{"formula": "α-cristobalite SiO2(101) with a single-silanol density of 4.9 nm⁻²", "case": "band of the Si-O stretch of OH bonded to Hf and Si (mixed with the Hf-O stretch of O bonded to Hf and La; one mode per cell) at the reacting site after the step La-O-H* + HfCl4 → La-O-HfCl3* + HCl (earlier: LaCp3 binds at O-H and loses Cp as CpH, then H2O replaces the grafted group's Cp with OH, releasing CpH (twice)), computational cell 1.6 nm² in area", "xc": "rev-vdW-DF2", "remark": "such values missed their lab check in r2SCAN+rVV10; the product may have lower forms", "harmonic wavenumber [cm-1]": 805}